* monoclinic Ti₂Co₂BiSb (space group Pm): DFT (r2SCAN) formation energy per atom -0.46 eV per atom
* monoclinic Ca₃Au₄Sn₂ (space group C2/m): DFT (r2SCAN) abs. cross section per particle volume (small sphere in water, 400–700 nm) 23 μm²/μm³, abs. cross section per particle volume (small sphere in water, 700–1350 nm) 6.6 μm²/μm³
* Cs3Nb2Se11 (space group P21/c): r²SCAN+rVV10 calculated E_gap 1.12 eV
* tetragonal Cs₂AcPu₂O₇ (space group I4/mmm): r²SCAN+U electric field gradient V_zz at Cs 4.32 ×10²¹ V/m², η of the EFG at Cs 0.01, magnitude of e²qQ/h at the Cs site 0.358 MHz, highest nuclear quadrupole resonance frequency of cesium 0.077 MHz, electric field gradient V_zz at Ac 6.75 ×10²¹ V/m², η of the EFG at Ac 0.70
* Cu2HgO4 (space group I41/amd): DFT (r2SCAN) valence-band hole effective mass within the ab plane 2.4 m0, hole effective mass along the c axis 1.9 m0
* WAl14 (space group P42/mnm): DFT (r2SCAN) calculated E_gap 0.00 eV
* BaMgIn11 (space group C2/m): DFT (r2SCAN) barium 5p occupation number per atom 6.0, barycentre of the filled part of the Ba 5p band referenced to the Fermi energy -14.43 eV, indium 5s occupation number per atom 1.3, barycentre of the filled part of the In 5s band referenced to the Fermi energy -4.85 eV, indium 5p occupation number per atom 1.9, barycentre of the filled part of the In 5p band referenced to the Fermi energy -3.30 eV
* Sc3Ga2Al (space group P4/mmm): DFT (r2SCAN) abs. cross section per particle volume (small sphere in water, 400–700 nm) 13 μm²/μm³, abs. cross section per particle volume (small sphere in water, 700–1350 nm) 3.1 μm²/μm³
* orthorhombic copper(II) fluoride (space group Pbca): DFT (r2SCAN) net magnetic moment μ 0.00 μ_B/atom
* monoclinic Nb₄FeRu₅ (space group C2/m): DFT (r2SCAN) formation energy per atom -0.22 eV per atom
* orthorhombic WI₂Cl₂ (space group Cmmm): r²SCAN+U+rVV10 saturation magnetic polarisation J_s 0.15 T
* C10H18O4Sn2 (space group P-1): r²SCAN+rVV10 shifted to the HSE06 gap direct optical absorption onset E_onset at 1 μm⁻¹ 4.76 eV, calculated optical absorption onset relative to E_g 0.30 eV, direct optical absorption onset E_onset at 10 μm⁻¹ 4.85 eV, optical absorption coefficient for vertical transitions at a wavelength of 589 nm 0.00 per μm, theoretical maximum power conversion efficiency of a 0.5 μm thick solar cell from direct absorption 0.0 %